DFT results

| crystal | space group | method | bandgap (r2SCAN, SOC not included) [eV] | measured |
|---|---|---|---|---|
| C16H12O10 | P-1 | DFT (r2SCAN) | 2.89 | - |
| C12H14BrCuN2 | P-1 | DFT (r2SCAN) | 1.75 | - |
| AgAlSiS4 | I-4 | DFT (r2SCAN) | 3.35 | - |
| Na3Y2BiSe6 | C2/m | DFT (r2SCAN) | 2.78 | - |
| LuYO3 | C2 | DFT (r2SCAN) | 4.41 | - |
| CsYCdF6 | Imma | DFT (r2SCAN) | 5.13 | - |
| Tl3Br2Cl | Immm | DFT (r2SCAN) | 2.42 | - |
| TiP2S8 | P-4n2 | DFT (r2SCAN) | 1.17 | - |
| KAgB2Cl8 | R-3 | DFT (r2SCAN) | 4.64 | - |
| B2AsP | P-4m2 | DFT (r2SCAN) | 1.29 | - |
| Cs2LiGeBr5 | Cmc2_1 | DFT (r2SCAN) | 2.79 | - |
| ordered Hg0.25Cd0.75Br2 | R-3m | DFT (r2SCAN) | 2.25 | - |
| K4I3Cl | Cmmm | DFT (r2SCAN) | 4.46 | - |
| RbInICl | R3m | DFT (r2SCAN) | 3.00 | - |
| Zn2SnS4 | I-42m | DFT (r2SCAN) | 2.18 | - |
| Li3HF2 | P3m1 | DFT (r2SCAN) | 5.28 | - |
| Ag3TaTe2Se2 | Cmm2 | DFT (r2SCAN) | 1.49 | - |
| RbNa2PSe4 | P-42_1c | DFT (r2SCAN) | 1.81 | - |
| Y2MgPdO6 | R-3 | DFT (r2SCAN) | 2.34 | - |
| RbIn2AcCl6 | R3 | DFT (r2SCAN) | 3.69 | - |
| SrTeO4 | Pbcn | DFT (r2SCAN) | 3.18 | - |
| LiTa2SbO8 | Cmmm | DFT (r2SCAN) | 2.96 | - |
| CaInBr3 | Cmcm | DFT (r2SCAN) | 3.34 | - |
| Sr(PF6)2 | P-4m2 | DFT (r2SCAN) | 8.73 | - |
| Ba2GeS4 | P21/m | DFT (r2SCAN) | 2.85 | - |
| Cs2TlRhF6 | Fm-3m | DFT (r2SCAN) | 2.53 | - |
| Ge3Sb4O12 | I-43d | DFT (r2SCAN) | 4.01 | - |
| Cs2CeS2Br2 | I4/mmm | DFT (r2SCAN) | 0.62 | - |
| CaMgF4 | P4/nbm | DFT (r2SCAN) | 7.93 | - |
| Li2NbVOs2Ge2 | P-4m2 | DFT (r2SCAN) | 0.18 | - |
| Na2Pb3Br8 | C2/m | DFT (r2SCAN) | 3.41 | - |
| Li2CdSnS4 | Pmn21 | DFT (r2SCAN) | 2.47 | band gap 3.26 eV (orthorhombic) |